With HSE06 on r2SCAN geometries, we obtain for an In atom (neighbours O at 2.07, 2.09, 2.13, 2.13 and 2.21 Å; nearest metal Ga at 3.03 Å; 2.12 Å from the defect) at an O vacancy (charge +1; the missing O was bonded to 2 In and 2 Zn; nearest metals In at 1.8 Å, In at 2.1 Å, Zn at 2.2 Å, Zn at 2.3 Å and Ga at 3.4 Å) in low-density non-crystalline InGaZnO<sub>4</sub> (mass density 5.24 g/cm³) (remark: a learned potential made the glass; this form is never the stable one in HSE06) a s-projected atomic spin population (PAW sphere) of 0.007 electrons, a p-electron spin moment of the atom within its PAW sphere of 0.016 electrons and a spin-up minus spin-down d occupation in the atom's PAW sphere of 0.013 electrons.